Calculated properties

## nitrogen vacancy near the SiO$_{2}$/GaN(1$\bar{1}$00) interface, 1.8 Å into the GaN from interface 2, at a site bonded to 4 Ga
HISS results
remark: one site in one model; one charge is only metastable; the same calculation in HSE06 missed its lab check
(-1/-3) charge transition level above the VBM of GaN: 5.24 eV

## Ga vacancy near the interface of Al2O3 on GaN(0001), 0.8 Å into the GaN from interface 1, the Ga face, (0001), of GaN against Al2O3, at a site bonded to 3 N + 1 O
HISS results
remark: one site in one model; includes a wider rearrangement of the stack; not converged with the cell's size; the same calculation in HSE06 missed its lab check
(-2/-3) charge transition level above the VBM of GaN: 2.72 eV